Computed values

Compound, Symmetry, System, Functional, Remark, Formation energy per atom [eV per atom]
PtTl₂Cl₄Br₂, I4/mmm, -, r2SCAN+SOC, doubtful: it includes the strain energy of another functional's geometry, -0.89
Mn₄CrNb₅, P4/mmm, -, PET-OMat-S (machine-learned potential), -, -0.10
CuTiZr, P4/nmm, -, LDA, doubtful: it includes the strain energy of another functional's geometry, -0.12
Sn₃Au₃Ca, P2₁/m, -, vdW-DF2, doubtful: it includes the strain energy of another functional's geometry, -0.28
RhTi₇, Immm, -, BEEF-vdW, doubtful: it includes the strain energy of another functional's geometry, -0.19
Co₆Fe₆NiMn, Amm2, -, PBEsol, -, 0.04
Ni₂Cu₃Ti, R3m, -, LDA, -, -0.10
SnInSc₄C₂, P-6m2, -, AM05, doubtful: it includes the strain energy of another functional's geometry, -0.66
Be4Sn4P6BiSb, P1, -, r2SCAN, -, -0.16
Sn₆SiGe₇, R3m, -, SG4, doubtful: it includes the strain energy of another functional's geometry, 0.08
SnAl₂Te, I-42d, -, PBEsol, -, -0.06
As2SSe2, R-3m, "sheet, 1 layer", PET-OMAD-S (machine-learned potential), doubtful: it includes the strain energy of another functional's geometry, -0.12